First-principles data

PBEsol gives the (100) surface of AcHO2 in P21/m (8.7 Å film) a surface energy per unit area of 0.51 J m⁻².
PBEsol predicts that a (110) film of Nb8Mo (about 14 Å thick, with Ta for the outermost Nb) has a computed VBM–CBM gap of 0.00 eV.
HSE06 gives the (101) surface plane of Fe2Pt5Ni3 in P4/mmm, tetragonal (10.6 Å thick) a density of electronic states g(E) within roughly 0.2 eV on either side of the Fermi level of 0.347 states/eV per atom, a spin polarization near the Fermi level of -29.40 % and a largest on-site spin moment of 3.591 μB.
r2SCAN+SOC gives the point defect Pt_Ga (q = 0) (8-fold site) in Sr2MgPt4Ga3 in P-4m2, tetragonal (periodic cell with 40 atoms) a density of electronic states g(E) within roughly 0.4 eV on either side of the Fermi level of 0.417 states/eV per atom.
HSE06 predicts that a neutral H interstitial in Y8P3S4 in C2/m (30-atom cell, from the pure elements) (remark: doubtful: it includes the strain energy of another functional's geometry) has a formation energy of -0.38 eV.
BLYP predicts that the point defect In_Ag in Au2Ag in Fddd, orthorhombic (1 out of 8) (remark: doubtful: it includes the strain energy of another functional's geometry) has a substitution energy E_sub of -0.11 eV.
PBEsol predicts that a two-dimensional crystal of PdTeO3 in P21/m, monoclinic (number of layers: 1) has a valence band maximum below the vacuum level of 4.41 eV.
r2SCAN predicts that the point defect Zr_Al (q = 0) (14-fold site) in ZrFe4Al8 in C2/m, monoclinic (periodic cell with 26 atoms) has a density of electronic states g(E) within roughly 0.4 eV on either side of the Fermi level of 0.459 states/eV per atom, a spin polarization near the Fermi level of -22.45 %, a total magnetization of the cell of 12.5 μB and a largest on-site spin moment of 2.001 μB.
PBEsol gives the (110) surface of LiNi2Si in Fm-3m (5.8 Å film) a work function Φ of 4.07 eV.
HSE06 predicts that the (11-20) surface of HfTi3As2P2 in P3m1 (3.6 Å film) (remark: doubtful: it includes the strain energy of another functional's geometry) has a surface energy per unit area of 1.21 J m⁻².
PBEsol gives M-type GdTaO4 in C2/c a minimum atomic pair distance r_min of 1.867 Å.
r2SCAN predicts that the point defect Sr_Ca (4-fold site) in Ca4PdN2 in Cmcm, orthorhombic (1 out of 16) has a substitution energy E_sub of 0.21 eV.
r2SCAN gives the point defect Cd_Ir (site 2 of 2) in TaIr in Pmma, orthorhombic (1 out of 12) a density of electronic states g(E) within roughly 0.4 eV on either side of the Fermi level of 0.722 states/eV per atom.
r2SCAN predicts that the point defect V_As (q = 0) in a sheet of AsSe2 (periodic cell with 30 atoms) (remark: doubtful: the result may have an error that comes from the set-up or the analysis) has a mean radial displacement of the defect's first coordination shell (positive outward) of 0.324 Å.
PBEsol predicts that the point defect Ga_Hg in Hg3AsS4Br in P63mc, hexagonal (1 out of 12) has a cell parameter a of 7.402 Å, a c-axis lattice parameter of 9.379 Å, an average distance from the dopant site to its 3 nearest neighbors of 2.319 Å and a volume change per atom of 0.844 %.
HSE06 gives the point defect Pt_Au (next to 12 Pd) in Pd8Au3 in C2/m, monoclinic (1 out of 9) (remark: doubtful: the cells may differ in a second way, such as a distortion that only some of them made, so their differences needn't come from the stated change) a density of electronic states g(E) within roughly 0.4 eV on either side of the Fermi level of 0.923 states/eV per atom.
r2SCAN+SOC gives the (010) surface plane of InAl2B2As5 in Cm, monoclinic (7.5 Å thick) (remark: doubtful: it includes the strain energy of another functional's geometry) a surface energy per unit area of 0.66 J m⁻².
DSH gives the point defect Zn_Li (site 2 of 2) in CsLi2YBr6 in P1, triclinic (1 out of 6) a computed largest gap near EF of 3.362 eV, a computed gap between the highest occupied and lowest unoccupied levels of 2.974 eV, a total magnetization of the cell of 1 μB and a largest on-site spin moment of 0.408 μB.
mBEEF gives the (100) surface of Mg2Ag2In in P4/mbm (11.3 Å film) (remark: doubtful) a density of electronic states g(E) within roughly 0.2 eV on either side of the Fermi level of 0.312 states/eV per atom.
PBEsol predicts that InAl3P2Sb2 in R3m has an elastic tensor component C13 of 34.40 GPa, an elastic tensor component C33 of 122.1 GPa, an elastic tensor component C44 of 27.51 GPa, a Poisson's ratio νH in the Hill approximation of 0.280, an empirical-model Hv of 4.852 GPa and a longitudinal sound velocity vl (polycrystalline) of 5.110 km s⁻¹.
r2SCAN+D3(BJ)-ATM+SOC predicts that the point defect Te_P in ordered Ga0.2Al0.8P0.8As0.2 in I-4, tetragonal (1 out of 16) (remark: doubtful: it includes the strain energy of another functional's geometry) has a substitution energy E_sub of 1.76 eV.
optB88-vdW gives Pd3Pt3AlIn in C2/m, monoclinic a volume of 15.9 Å³ per atom.
PBEsol predicts that the point defect Ga_Ta in M-yttrium tantalate (1 out of 4) has a total magnetization of the cell of 2 μB and a largest on-site spin moment of 0.460 μB.
HSE12s gives the (110) surface plane of Ag2Cu3F8 in C2/m, monoclinic (5.1 Å thick) an EA of 3.34 eV.
PBEsol predicts that Sn2Ge2RuP4 in P1 has an average electron effective mass of 0.18 m0.
PBEsol predicts that Zr substituting for Ca in BaCaAu2 in P4/mmm (1 in 8) has a density of electronic states g(E) within roughly 0.4 eV on either side of the Fermi level of 0.678 states/eV per atom.
HSE06 gives the (100) surface plane of Y2Ge5 in Pmmn, orthorhombic (5.8 Å thick) (remark: doubtful: it includes the strain energy of another functional's geometry) a surface energy per unit area of 1.12 J m⁻².
vdW-DF predicts that Pt substituting for Ag in AgInSe2 in R-3m (1 in 7) has a density of electronic states g(E) within roughly 0.4 eV on either side of the Fermi level of 0.281 states/eV per atom.
r2SCAN+SOC predicts that the (001) surface plane of Ra2PdO3 in Immm, orthorhombic (20.2 Å thick) has an EA of 1.83 eV.
HSE06 gives the (100) surface plane of BaMgO2 in P4/nmm, tetragonal (9.8 Å thick) a valence band maximum below the vacuum level of 4.83 eV.
PBEsol gives the point defect Cd_Sc (site 2 of 4) in Sr3Sc4O9 in R3, rhombohedral (1 out of 8) a substitution energy E_sub of 7.80 eV.
r2SCAN gives RaMg2S3 in Immm, orthorhombic an average electron effective mass of 0.44 m0.